Simulation summary

Within TASK, YNb3O9 (space group Pmc21) is found to have a computed smallest vertical gap minus fundamental gap at the TASK level of 0.09 eV.
Within r2SCAN meta-GGA, Ti4Ga2CN (space group P-3m1) is found to have a G of 117 GPa and a modulus of elasticity of 282 GPa.